W-doped Zn2SnO4 (P4122), 12.5% W_Zn, 3.1×10²¹ cm⁻³, periodic array of neutral dopants, site beside 6 O, at the undoped r2SCAN lattice, site symmetry 2
functional: DFT-r2SCAN
remark: not checked against measurements
mean NN distance d_NN of W: 2.120 Å
shortest W nearest-neighbor distance: 2.101 Å
maximum nearest-neighbour distance of W: 2.143 Å
W off-center displacement: 0.06 Å
total spin moment per impurity: 3 μ_B
mean undoped-host bond length at the substitution site: 2.123 Å

polar orthorhombic (Pca21) Hf0.5Zr0.5O2 with Ti on 12.5% of the cation sites, (001) film at 0% biaxial strain, one quasi-random Hf14Zr14Ti4O64 cell, lowest unconstrained path found for polarization reversal in 32 formula units
functional: r2SCAN+rVV10
remark: not checked against measurements
ferroelectric switching barrier: 32.7 meV per formula unit